Computed values

At the GGA-PBEsol level, CoIrLaO$_{6}$ [No. 149] (at 8 GPa) shows a net moment of 0.3 μB/atom.
According to BEEF-vdW, NiMnPd$_{6}$S$_{8}$ [No. 10] (+0.5% uniaxial strain along [100]) has a net moment of 0.2 μB/atom.
According to GGA-PBEsol, CuVTe$_{2}$ [No. 11] (spins up-down-up-down) has a net moment of 0.0 μB/atom.
According to r²SCAN, Al$_{3}$Co$_{3}$MoNb [No. 25] has a net moment of 0.6 μB/atom.
According to LDA (VWN), Co$_{2}$RhNiMg$_{4}$Sb$_{4}$ [No. 23] has a net moment of 0.1 μB/atom.
At the r²SCAN level, Cu$_{8}$PtFe$_{2}$ [No. 12] shows a net moment of 0.6 μB/atom.
According to r²SCAN, Cu$_{2}$Ag$_{2}$Co$_{3}$ [No. 107] has a net moment of 0.8 μB/atom.
In experiments on ReMnSr2O6 (double perovskite, P21/c) at ambient pressure, the saturation moment per atom is 0.28 μB (4.2 K, at 5 T). At the GGA-PBEsol level, ReMnSr$_{2}$O$_{6}$ [No. 225] (at 16 GPa) (remark: doubtful) shows a net moment of 0.0 μB/atom.